LC-ωPBE-D3(BJ)/SMD//B3LYP-D4 run on the aqueous cleavage of the Si-Si bond of SiH2(OH)-SiH2BH3⁻ (a cluster model of boron-doped silicon) by water, 3 further explicit waters, in pure water, an alternative to the lowest path found, associative path (remark: this method missed its lab check) finished: free energy of activation ΔG_act (25 °C, max. rise from reactants or any prior minimum) = 189.8 kJ/mol
LC-ωPBE-D3(BJ)/SMD//B3LYP-D4 run on Si–N bond cleavage in the silicon oxynitride cluster model Si(OSiH3)2(NH2)-NHSiH3 by HF in aqueous solution, associative pathway, second alternative to the lowest one located, 3 additional explicit waters, etchant concentration 1 mol/L (remark: this method missed its lab check; ωB97M-V's Si-N barriers are far below those from measured etch rates) finished: free energy of activation ΔG_act (25 °C, max. rise from reactants or any prior minimum) = 69.6 kJ/mol
DLPNO-CCSD(T)/CBS//B3LYP-D4 plus ωB97M-V/SMD solvation run on Si–Si bond rupture in aqueous medium with F⁻ as the etching species (silicon represented by the cluster Si(OH)3–SiH3), no further explicit waters, etchant at 1 mol/L, associative path (remark: this method missed its lab check; with so few waters the separated reactants lie too high, so the etchant seems too reactive) finished: free energy of activation ΔG_act (25 °C, max. rise from reactants or any prior minimum) = 20.8 kJ/mol, log10 of the pseudo-first-order Eyring rate constant per bond in s⁻¹ at 25 °C and 1 mol/L etchant = 9.1
ωB97M-V/SMD//B3LYP-D4 run on hydrolysis of the Si–N linkage of the Si(OH)2-NH moiety in a ring-shaped silicon nitride model cluster, Si(OH)2NH(SiH2NH)2, in water with H3O⁺ acting as the acid, associative pathway, second alternative to the lowest one located, 3 additional explicit waters, etchant concentration 1 mol/L (remark: this method missed its lab check; ωB97M-V's Si-N barriers are far below those from measured etch rates) finished: free energy of activation ΔG_act (25 °C, max. rise from reactants or any prior minimum) = 47.1 kJ/mol
ωB97M-V/C-PCM//B3LYP-D4 run on aq. HO2⁻ oxidation of GeH2(SiH3)-SiH3 (Ge-Si bond, cluster model for SiGe), 1 further explicit water, etchant at 1 mol/L, an alternative to the lowest path found, multistep oxidation (remark: this method missed its lab check; rough, as a constrained structure stands in for a saddle; with so few waters the separated reactants lie too high, so the etchant seems too reactive; ωB97M-V's barriers for Ge and SiGe are far above those from measured etch rates) finished: free energy of activation ΔG_act (25 °C, max. rise from reactants or any prior minimum) = 36.0 kJ/mol
r²SCAN-D4/SMD//B3LYP-D4 run on the aqueous cleavage of the Si-N bond of Si(NHSiH3)(OH)2-NHSiH3 (a cluster model of silicon nitride) by water, 3 further explicit waters, in pure water, associative path (remark: this method missed its lab check; ωB97M-V's Si-N barriers are far below those from measured etch rates) finished: free energy of activation ΔG_act (25 °C, max. rise from reactants or any prior minimum) = 77.2 kJ/mol, log₁₀(k_TST/s⁻¹) per bond (pure H₂O, 25 °C) = -0.7
ωB97M-V/SMD//B3LYP-D4 run on the aqueous cleavage of the Si-Si bond of SiH2(SiH3)-SiH3 (a cluster model of silicon) by HO2⁻ (keeping its O-O bond), 3 further explicit waters, etchant at 1 mol/L, associative path (remark: this method missed its lab check; rough, as its top isn't a saddle) finished: free energy of activation ΔG_act (25 °C, max. rise from reactants or any prior minimum) = 62.2 kJ/mol, log10 of the pseudo-first-order Eyring rate constant per bond in s⁻¹ at 25 °C and 1 mol/L etchant = 1.9, base-10 logarithm of the second-order rate constant per bond in L/(mol·s) from the Eyring equation at 25 °C and infinite dilution = 1.9
PBE0-D3(BJ)/SMD//B3LYP-D4 run on aqueous cleavage of the Si-O bond of Si(OH)3-OC2H5 (a cluster model of deposited SiO2) by HF2⁻, with 3 extra explicit water molecules and 1 M etchant, via an associative route other than the lowest route identified (remark: this method missed its lab check) finished: free energy of activation ΔG_act (25 °C, max. rise from reactants or any prior minimum) = 52.5 kJ/mol
LC-ωPBE-D3(BJ)/SMD//B3LYP-D4 run on aqueous cleavage of the Ti-N bond of Ti(NH2)3-NHTi(NH2)3 (a cluster model of a nitrogen-rich nitride of Ti) by HF with H3O⁺, microsolvated by 3 additional H2O, c(preassociated etchant) = 1 mol/L, entering ligand first adds to the metal center (remark: this method missed its lab check; the vibrations don't confirm a saddle; a lower path may exist; the metal has fewer neighbors than in many solids, so may react far more easily than its film; the metal may hold too few waters; ωB97M-V's barriers on metals are below measured ones; forms with a further bridge, which can be much lower, were left out) finished: free energy of activation ΔG_act (25 °C, max. rise from reactants or any prior minimum) = 133.7 kJ/mol, decadic logarithm of the Eyring–Polanyi rate per bond in s⁻¹ at 25 °C with the pre-formed etchant complex at 1 mol dm⁻³ = -10.6
ωB97M-V/C-PCM//B3LYP-D4 run on the aqueous cleavage of the Si-N bond of Si(NH2)2F-NHSiH3 (a cluster model of silicon nitride) by water (helped by F⁻), 3 further explicit waters, etchant at 1 mol/L, a second alternative to the lowest path found, associative path (remark: this method missed its lab check; ωB97M-V's Si-N barriers are far below those from measured etch rates) finished: free energy of activation ΔG_act (25 °C, max. rise from reactants or any prior minimum) = 76.4 kJ/mol
LC-ωPBE-D3(BJ)/SMD//B3LYP-D4 run on the aqueous cleavage of the Si-O bond of Si(OH)2-O in the ring Si(OH)2O(Si(OH)2O)2 (a cluster model of strained SiO2) by HF with H3O⁺, 3 further explicit waters, etchant at 1 mol/L, its parts already together, associative path (remark: this method missed its lab check) finished: free energy of activation ΔG_act (25 °C, max. rise from reactants or any prior minimum) = 53.5 kJ/mol, decadic logarithm of the Eyring–Polanyi rate per bond in s⁻¹ at 25 °C with the pre-formed etchant complex at 1 mol dm⁻³ = 3.4
PBE0-D3(BJ)/SMD//B3LYP-D4 run on HF/H3PO4-induced Si–O scission in Si(OSiH3)(OH)2-OSiH3 (a cluster mimicking SiO2) in aqueous medium, 3 additional explicit water molecules, 1 M preassociated etchant, associative pathway (remark: this method missed its lab check) finished: free energy of activation ΔG_act (25 °C, max. rise from reactants or any prior minimum) = 64.3 kJ/mol, decadic logarithm of the Eyring–Polanyi rate per bond in s⁻¹ at 25 °C with the pre-formed etchant complex at 1 mol dm⁻³ = 1.5
ωB97M-V/C-PCM//B3LYP-D4 run on hydrolytic cleavage of the germanium–oxygen bond of the GeO2 model compound Ge(OH)F2-OGe(OH)3 by H3O⁺ in aqueous acid, with 3 extra explicit water molecules and 1 M etchant, via an associative route (remark: this method missed its lab check; probably too high, as the hydronium must stay beside the bond) finished: free energy of activation ΔG_act (25 °C, max. rise from reactants or any prior minimum) = 65.3 kJ/mol, log10 of the pseudo-first-order Eyring rate constant per bond in s⁻¹ at 25 °C and 1 mol/L etchant = 1.3
r²SCAN-D4/SMD//B3LYP-D4 run on reaction of HF with the SiF2O(SiH2O)2 ring (a cluster representing strained SiO2) in water that breaks the Si–O bond of SiF2-O, with 3 extra explicit water molecules and 1 M etchant, via an associative route (remark: this method missed its lab check) finished: free energy of activation ΔG_act (25 °C, max. rise from reactants or any prior minimum) = 36.2 kJ/mol, log10 of the pseudo-first-order Eyring rate constant per bond in s⁻¹ at 25 °C and 1 mol/L etchant = 6.5
PBE0-D3(BJ)/SMD//B3LYP-D4 run on the aqueous cleavage of the Si-N bond of Si(SiH3)(NH2)2-NHSiH3 (a cluster model of silicon-rich nitride) by HF, 3 further explicit waters, etchant at 1 mol/L, an alternative to the lowest path found, associative path (remark: this method missed its lab check; ωB97M-V's Si-N barriers are far below those from measured etch rates) finished: free energy of activation ΔG_act (25 °C, max. rise from reactants or any prior minimum) = 75.2 kJ/mol
ωB97M-V/SMD//B3LYP-D4 run on the aqueous cleavage of the Si-Si bond of Si(OH)F-Si on an edge of a ten-atom cage cut from silicon and capped with H, as on a (100) face (a cluster model of silicon) by HF, 3 further explicit waters, etchant at 1 mol/L, associative path (remark: this method missed its lab check) finished: free energy of activation ΔG_act (25 °C, max. rise from reactants or any prior minimum) = 50.4 kJ/mol, log10 of the pseudo-first-order Eyring rate constant per bond in s⁻¹ at 25 °C and 1 mol/L etchant = 4.0, base-10 logarithm of the second-order rate constant per bond in L/(mol·s) from the Eyring equation at 25 °C and infinite dilution = 4.0
DLPNO-CCSD(T)/CBS//B3LYP-D4 plus ωB97M-V/SMD solvation run on the aqueous cleavage of the Si-N bond of Si(NH2)3-NHBH2 (a cluster model of SiBN) by water, 3 further explicit waters, in pure water, an alternative to the lowest path found, associative path (remark: this method missed its lab check; ωB97M-V's Si-N barriers are far below those from measured etch rates) finished: free energy of activation ΔG_act (25 °C, max. rise from reactants or any prior minimum) = 114.4 kJ/mol
PBE0-D3(BJ)/SMD//B3LYP-D4 run on Ge–O bond scission by HF in water for GeH(GeH3)2–OH (a cluster model of Ge), with 3 extra explicit water molecules and 1 M etchant, via an associative route (remark: this method missed its lab check) finished: free energy of activation ΔG_act (25 °C, max. rise from reactants or any prior minimum) = 64.8 kJ/mol, log10 of the pseudo-first-order Eyring rate constant per bond in s⁻¹ at 25 °C and 1 mol/L etchant = 1.4
r²SCAN-D4/SMD//B3LYP-D4 run on attack by H2O2, with retention of its O–O bond, that ruptures the Hf–O bond of a Hf(OH)3-OHf(OH)3 cluster representing HfO2 in aqueous medium, 3 additional explicit waters, etchant concentration 1 mol L⁻¹, via initial coordination of the entering ligand to the metal, not the lowest route located (remark: this method missed its lab check; the metal has fewer neighbors than in many solids, so may react far more easily than its film; the metal may hold too few waters; ωB97M-V's barriers on metals are below measured ones; forms with a further bridge, which can be much lower, were left out) finished: free energy of activation ΔG_act (25 °C, max. rise from reactants or any prior minimum) = 66.1 kJ/mol
r²SCAN-D4/SMD//B3LYP-D4 run on aqueous reaction in which a water molecule, assisted by HF, cleaves the Si-Cl bond of SiCl2(OH)-Cl, with 3 extra explicit water molecules and 1 M etchant, via an associative route (remark: this method missed its lab check) finished: Gibbs free energy barrier at 25 °C (largest rise from the reactants or any preceding minimum, including off-path minima) = 55.1 kJ/mol, log10 of the pseudo-first-order Eyring rate constant per bond in s⁻¹ at 25 °C and 1 mol/L etchant = 3.1
r²SCAN-D4/SMD//B3LYP-D4 run on Si–N bond cleavage in Si(OSiH3)(NH2)2-NHSiH3 (silicon oxynitride cluster model) via acid hydrolysis with H3O⁺ in water, with 3 extra explicit water molecules and 1 M etchant, via an associative route (remark: this method missed its lab check; probably overstates the barrier, as another protonated group would leave first; ωB97M-V's Si-N barriers are far below those from measured etch rates) finished: free energy of activation ΔG_act (25 °C, max. rise from reactants or any prior minimum) = 37.4 kJ/mol, log10 of the pseudo-first-order Eyring rate constant per bond in s⁻¹ at 25 °C and 1 mol/L etchant = 6.2
PBE0-D3(BJ)/SMD//B3LYP-D4 run on splitting of the germanium model compound GeH(GeH3)F-GeH3 at the Ge-Ge bond by the HF2⁻ anion in water, explicit solvation by 3 further H2O, 1 mol dm⁻³ etchant, direct mechanism involving no adduct, as an alternative to the lowest route found (remark: this method missed its lab check; rough, as a constrained structure stands in for a saddle; ωB97M-V's barriers for Ge and SiGe are far above those from measured etch rates) finished: free energy of activation ΔG_act (25 °C, max. rise from reactants or any prior minimum) = 148.6 kJ/mol
PBE0-D3(BJ)/SMD//B3LYP-D4 run on the aqueous cleavage of the Si-Cl bond of SiCl(OH)2-Cl by HF, 3 further explicit waters, etchant at 1 mol/L, associative path (remark: this method missed its lab check) finished: free energy of activation ΔG_act (25 °C, max. rise from reactants or any prior minimum) = 47.0 kJ/mol, log10 of the pseudo-first-order Eyring rate constant per bond in s⁻¹ at 25 °C and 1 mol/L etchant = 4.6
PBE0-D3(BJ)/SMD//B3LYP-D4 run on the aqueous cleavage of the Si-O bond of Si(OH)2-O in the ring Si(OH)2O(Si(OH)2O) (a cluster model of strained SiO2) by F⁻, 3 further explicit waters, etchant at 1 mol/L, associative path (remark: this method missed its lab check) finished: free energy of activation ΔG_act (25 °C, max. rise from reactants or any prior minimum) = 29.5 kJ/mol, log10 of the pseudo-first-order Eyring rate constant per bond in s⁻¹ at 25 °C and 1 mol/L etchant = 7.6
ωB97M-V/SMD//B3LYP-D4 run on the aqueous oxidation of the Si-Si bond of SiH2(SiH3)-SiH3 (a cluster model of silicon) by H2O2, 3 further explicit waters, etchant at 1 mol/L, a second alternative to the lowest path found, one-step oxidation (remark: this method missed its lab check) finished: free energy of activation ΔG_act (25 °C, max. rise from reactants or any prior minimum) = 141.3 kJ/mol
ωB97M-V/C-PCM//B3LYP-D4 run on the aqueous cleavage of the Si-O bond of Si(OH)2F-OSiH3 (a cluster model of SiO2) by two HF, 3 further explicit waters, etchant at 1 mol/L, its parts already together, an alternative to the lowest path found, associative path (remark: this method missed its lab check) finished: free energy of activation ΔG_act (25 °C, max. rise from reactants or any prior minimum) = 58.6 kJ/mol
ωB97M-V/C-PCM//B3LYP-D4 run on SiGe oxide etching by aqueous HF plus H3O⁺ (cluster Ge(OH)2F-OSiH3, Ge-O bond broken), 3 additional explicit water molecules, 1 M preassociated etchant, associative pathway (remark: this method missed its lab check) finished: free energy of activation ΔG_act (25 °C, max. rise from reactants or any prior minimum) = 45.4 kJ/mol, decadic logarithm of the Eyring–Polanyi rate per bond in s⁻¹ at 25 °C with the pre-formed etchant complex at 1 mol dm⁻³ = 4.8
PBE0-D3(BJ)/SMD//B3LYP-D4 run on OH⁻ attack on a Si(OH)2F-OSi(OH)3 cluster representing SiO2 with Si–O bond rupture in aqueous medium, with 2 extra explicit water molecules and 1 M etchant, via an associative route other than the lowest route identified (remark: this method missed its lab check) finished: free energy of activation ΔG_act (25 °C, max. rise from reactants or any prior minimum) = 45.6 kJ/mol
r²SCAN-D4/SMD//B3LYP-D4 run on the aqueous cleavage of the Si-N bond of Si(NH2)3-NHBH2 (a cluster model of SiBN) by H3PO4, 3 further explicit waters, etchant at 1 mol/L, an alternative to the lowest path found, associative path (remark: this method missed its lab check; ωB97M-V's Si-N barriers are far below those from measured etch rates) finished: free energy of activation ΔG_act (25 °C, max. rise from reactants or any prior minimum) = 103.4 kJ/mol
ωB97M-V/C-PCM//B3LYP-D4 run on hydrolytic cleavage of the silicon–oxygen bond of the low-k organosilicate model compound Si(CH3)3-OSiH3 by H3O⁺ in aqueous acid, with 3 extra explicit water molecules and 1 M etchant, via an associative route other than the lowest route identified (remark: this method missed its lab check; probably too high, as the hydronium must stay beside the bond) finished: free energy of activation ΔG_act (25 °C, max. rise from reactants or any prior minimum) = 97.6 kJ/mol
PBE0-D3(BJ)/SMD//B3LYP-D4 run on Si–Si bond oxidation in Si(SiH3)2F-SiH3 (Si cluster model) by aqueous HO2⁻, explicit solvation by 3 extra waters, 1 molar etchant, oxidation in more than one elementary step (remark: this method missed its lab check; rough, as its top isn't a saddle) finished: Gibbs free energy barrier at 25 °C (largest rise from the reactants or any preceding minimum, including off-path minima) = 31.4 kJ/mol, log10 of the pseudo-first-order Eyring rate constant per bond in s⁻¹ at 25 °C and 1 mol/L etchant = 7.3
ωB97M-V/C-PCM//B3LYP-D4 run on aq. ClO⁻ oxidation of Ge(SiH3)(OH)2-SiH3 (Ge-Si bond, cluster model for SiGe), explicit solvation by 3 extra waters, 1 molar etchant, oxidation in more than one elementary step (remark: this method missed its lab check; ωB97M-V's barriers for Ge and SiGe are far above those from measured etch rates) finished: free energy of activation ΔG_act (25 °C, max. rise from reactants or any prior minimum) = 33.5 kJ/mol, log10 of the pseudo-first-order Eyring rate constant per bond in s⁻¹ at 25 °C and 1 mol/L etchant = 6.9